PBEsol on r²SCAN geometries run on Ta4N5 (I4/m), point defect Y_{Ta} (remark: not checked against measurements) finished: solution energy of Y relative to bulk Y and bulk Ta = -0.06 eV